Calculated properties

[AM05] TiMoN2 (space group P-3m1), (10-10) face, thickness t = 7.4 Å: density of states N(E) averaged over approximately E_F ± 0.2 eV = 0.557 states/eV per atom
[PBEsol] TaTiN2 (space group P-6), Bi_{Ta} (3-fold site), 16.7% Bi doping: density of states N(E) averaged over approximately E_F ± 0.4 eV = 0.402 states/eV per atom
[PBE] TiCr2Si6 (space group C222), (001) face, thickness t = 19.0 Å (remark: doubtful): avg. NN distance r_NN = 2.466 angstrom, separation of the film's two opposite outermost atomic planes = 17.20 angstrom, closest atom–atom distance = 2.363 angstrom
[PBEsol] FeB-type manganese monoboride, (001) face, thickness t = 6.1 Å: avg. NN distance r_NN = 1.913 angstrom, separation of the film's two opposite outermost atomic planes = 4.917 angstrom, closest atom–atom distance = 1.705 angstrom
[PBE+D3(BJ)] Hf2TiSnS8 (space group Pm) (remark: doubtful: the gap is so narrow that the bands may be inverted): CBM effective mass = 0.44 m0
[HSE06@PBE] Zn2InAl3O8 (space group P1), neutral V_{O} (site 8 of 8), periodic cell with 28 atoms: theoretical largest eigenvalue gap in the neighborhood of the Fermi level = 2.873 eV, theoretical E_gap (HOMO-LUMO) = 2.873 eV
[r2SCAN] Cd2HfSiO6 (space group Cm) (remark: doubtful: it includes the strain energy of another functional's geometry): mixing energy relative to CdHfO3 and CdSiO3 in the Cm structure = 40.39 meV/atom
[BLYP] PdNi2 (space group Immm), (100) surface, 6.6 Å film (remark: doubtful: it includes the strain energy of another functional's geometry): surface energy γ = 1.60 J m⁻²
[PBE+D3(BJ)] gamma-InSe (space group R3m), sheet, 1 layer: ionization energy = 5.99 eV
[PBEsol] Al2Ga4PN5 (space group P1): volume = 12.4 A^3/atom
[rev-vdW-DF2] Hf2ZrTiN4Br4 (space group Fmm2) (remark: doubtful): CBM effective mass = 0.50 m0
[PBE+D3(BJ)] SbVC2 (space group R3m) (remark: doubtful: the gap is so narrow that the bands may be crossed or inverted): theoretical minimum direct band gap = 0.722 eV